First-principles data

- orthorhombic titanium monosilicide(100) in Cmmm, 5.4 Å thick film: DFT-PBEsol (remark: doubtful) average DOS within approximately ±0.2 eV of the Fermi level 0.913 states/eV per atom
- CeFeNiSi in Cmcm, (001) surface, 8.0 Å film: DFT-PBE (remark: doubtful) average DOS within approximately ±0.2 eV of the Fermi level 1.459 states/eV per atom, spin polarization near EF -41.58 %, maximum local spin moment 1.206 μB
- Fe2O3 in R-3c, (0001) surface, 6.6 Å film: DFT-PBEsol average DOS within approximately ±0.2 eV of the Fermi level 0.781 states/eV per atom, spin polarization near EF -92.16 %, maximum local spin moment 2.962 μB
- orthorhombic Nb2AsP(100) in Imm2, 6.7 Å thick film: DFT-PBEsol average DOS within approximately ±0.2 eV of the Fermi level 0.661 states/eV per atom